Calculations on the (100) surface of HfPt₈ intermetallic (I4/mmm) (slab thickness = 16.8 Å) with DFT-HSE06 yield an electronic DOS in a window of about ±0.2 eV centered on the Fermi energy of 0.696 states/eV per atom. Calculations on the (100) surface of copper aluminum silicide Cu₅Al₂Si (I4/mmm) (slab thickness = 9.4 Å) with DFT-PBEsol (remark: doubtful) yield an electronic DOS in a window of about ±0.2 eV centered on the Fermi energy of 0.384 states/eV per atom. With rev-vdW-DF2, we obtain for the (100) surface of platinum tin antimonide Pt₇SnSb₂ (I4/mmm) (slab thickness = 7.9 Å) an electronic DOS in a window of about ±0.2 eV centered on the Fermi energy of 0.546 states/eV per atom. With HSE12s, we obtain for Rh₈Pt intermetallic (I4/mmm) an electronic DOS in a window of about ±0.2 eV centered on the Fermi energy of 0.923 states/eV per atom.